{"formula": "CuAg3Br4Cl4", "sg": "C2/m, #12", "xc": "rVV10", "volume [Å³ per atom]": 26}
{"formula": "CuIr3", "sg": "Cmmm", "xc": "PET-OMat-S (machine-learned potential)", "volume [Å³ per atom]": 14}